high quartz (SiO2)
functional: MACE-MPA-0 (machine-learned potential)
total energy with respect to the Pccn structure: -4.53 meV atom⁻¹

beta-quartz GeO2 (P6222)
functional: DFT (PBEsol)
total energy with respect to the Pccn structure: 8.67 meV atom⁻¹

LiMnF3 (No. 182)
functional: WC
remark: not the ground state; doubtful: it includes the strain energy of another functional's geometry
total energy with respect to the Pccn structure: -3.58 meV atom⁻¹